DFT results

RPBE on r²SCAN geometries run on Ni2Si in Pnma, No. 62, Re hopping between interstitial positions, b is the shortest and c the longest lattice vector (remark: not checked against measurements; the whole cell distorts, so it may depend on the cell's size) finished: Em along [010] = 1.83 eV, migration barrier in all three dimensions = 1.89 eV, solution energy at the highest saddle point, relative to bulk Re = 5.44 eV
optB86b-vdW on r²SCAN geometries run on ZrB2 in P6/mmm, No. 191, vacancy-mediated Re diffusion, on the Zr sublattice, in a pair with one Zr vacancy (remark: not checked against measurements; activation energies built on it missed their lab check) finished: migration barrier within the (001) plane = 5.91 eV, Em (3D), upper bound = 8.40 eV, highest saddle-point energy for solute jumps, relative to the most stable solute–vacancy pair = 5.91 eV
r2SCAN run on MoN in Pnma, No. 62, Pd hopping between interstitial positions, b < c < a (remark: not checked against measurements; the perfect host can distort, which makes this less sure) finished: Em along [010] = 2.20 eV, migration barrier in all three dimensions = 2.54 eV, solution energy at the highest saddle point, relative to bulk Pd = 10.29 eV, energy of the true interstitial relative to the lowest-energy configuration, in which it occupies a host site = 0.95 eV, migration barrier for purely interstitial diffusion, without occupying a host lattice site = 1.59 eV
PBEsol on r²SCAN geometries run on Ni2Al3 in P-3m1, No. 164, vacancy-mediated Au diffusion, on the Al sublattice, in a pair with one Al vacancy (remark: not checked against measurements; activation energies built on it missed their lab check) finished: migration barrier within the (001) plane = 1.18 eV, Em (3D), upper bound = 1.85 eV, highest saddle-point energy for solute jumps, relative to the most stable solute–vacancy pair = 1.18 eV